Calculated properties

Experimentally, Mo (Im-3m) has a mean surface energy of 1.96 J/m² (at melting point). With PET-OMat-S (machine-learned potential), we obtain for the (110) surface plane of Mo (4.5 Å thick film) a surface energy σ of 2.65 J/m^2.

With DFT (PBE), we obtain for the (100) surface plane of CuAs2 [Pnnm] (9.5 Å thick film) a surface energy σ of 0.74 J/m^2.

Calculations on the (001) surface plane of Ru2Si [Pnma] (11.1 Å thick film) with optB86b-vdW (remark: doubtful: it includes the strain energy of another functional's geometry) yield a surface energy σ of 2.72 J/m^2.

Calculations on the (010) surface of In3AlGaP5 [Cm] (8.1 Å film) with PET-OMat-S (machine-learned potential) yield a surface energy σ of 0.64 J/m^2.

When the (110) surface of GaAs (F-43m) is measured, the surface energy is 0.73 J/m² (single crystal, (110) face, indentation bend fracture). With DFT (r2SCAN), we obtain for the (110) surface plane of GaAs (16.0 Å thick film) a surface energy σ of 0.72 J/m^2.

With SevenNet-l3i5 (machine-learned potential), we obtain for the (110) surface plane of Al2NiCo [P4/mmm] (6.1 Å thick film) a surface energy σ of 1.61 J/m^2.

Calculations on the (110) surface of zinc-blende InSb [F-43m] (9.4 Å film) with MACE-MPA-0+D3(BJ) (machine-learned potential) yield a surface energy σ of 0.57 J/m^2.

Calculations on the (11-20) surface plane of ZnMgSe2 [P3m1] (6.2 Å thick film) with DFT (PBE) yield a surface energy σ of 0.35 J/m^2.

Calculations on the (100) surface plane of C49 HfSi2 (5.5 Å thick film) with DFT (PBEsol) yield a surface energy σ of 2.22 J/m^2.

With PET-OMat-S (machine-learned potential), we obtain for the (001) surface plane of WCoP [Pnma] (10.1 Å thick film) a surface energy σ of 2.32 J/m^2.

With RPBE, we obtain for the (001) surface plane of ε-CoSi (6.7 Å thick film) (remark: doubtful: it includes the strain energy of another functional's geometry) a surface energy σ of 1.71 J/m^2.

With DFT (PBEsol), we obtain for the (100) surface of BaTe3 [P-421m] (7.9 Å film) a surface energy σ of 0.24 J/m^2.

Calculations on the (11-20) surface of GaAl4P3Sb2 [R3m] (6.1 Å film) with SevenNet-0+D3(BJ) (machine-learned potential) yield a surface energy σ of 0.77 J/m^2.

When Si3N4 (phase not stated) is measured, the mean surface energy is 1.8 J/m² (clean powder). Calculations on the (0001) surface of β-Si3N4 [P63/m] (4.4 Å film) with PW91 (remark: doubtful: it includes the strain energy of another functional's geometry) yield a surface energy σ of 2.86 J/m^2.

Calculations on the (11-20) surface plane of pilsenite (Bi4Te3) (6.7 Å thick film) with SevenNet-l3i5 (machine-learned potential) yield a surface energy σ of 0.29 J/m^2.

Calculations on the (001) surface of beta-FeB [Pnma] (7.9 Å film) with SevenNet-l3i5 (machine-learned potential) yield a surface energy σ of 2.59 J/m^2.